Computed values

the lanthanum titanium antimonide La₃TiSb₅ (P6₃/mcm) (-1% axial strain in the [112̄0] direction) was studied in DFT (r2SCAN) (remark: doubtful), where its density of states within about 0.4 eV of the Fermi level equals 0.379 states/eV per atom. Sc₈AsPBi₆ (Immm) (+0.5% isotropic strain within the (100) plane) was studied in DFT-PBEsol, where its volume equals 24.4 Å³/atom. Within DFT (r2SCAN), the chromium ruthenium phosphide CrRuP (Pnma) (pressurized to 2.5 GPa) is found to have an onset of strong absorption (10 per μm) of 0.990 eV, a reflectance at 589 nm of 54.72 %, a refractive index at 589 nm of 4.831, an extinction coefficient at 589 nm of 2.946, a refractive index at 193 nm of 1.940 and an extinction coefficient at 193 nm of 2.000. Within mBEEF, Co3Pt (P-6m2) is found to have a magnetic moment of 1.43 μB/atom.